First-principles data

MgAlB4 [Immm] was studied in r2SCAN meta-GGA, where its lattice parameter a equals 3.039 angstrom, its lattice parameter b equals 5.248 angstrom and its unit cell dimension c equals 6.660 angstrom. The C_N defect in TiN [I4/mmm, no. 139] ((001)-oriented, in-plane biaxial strain of +0.75%, 1 of 16 sites doped) was studied in GGA-PBEsol, where its lattice parameter a equals 2.997 angstrom, its unit cell dimension c equals 4.198 angstrom, its avg. dopant–NN distance (6 neighbors) equals 2.097 angstrom and its ΔV_atom/V_atom equals 0.172 %.